{"formula": "low-cristobalite SiO2(101) (single-silanol coverage: 4.9 nm⁻²)", "case": "band of the O-H stretch of weakly hydrogen-bonded OH bonded to Si (one mode per cell) at the reacting site after the step Y-O-H* + HfCl4 → Y-O-HfCl3* + HCl (earlier: YCp3 binds at O-H and loses Cp as CpH, then H2O replaces the grafted group's Cp with OH, releasing CpH (twice)), 1.6 nm² supercell", "xc": "rev-vdW-DF2", "remark": "such values missed their lab check in r2SCAN+rVV10; one OH had gained or lost an atom beforehand, which the equation doesn't show; the product may have lower forms", "harmonic wavenumber [cm-1]": 3611}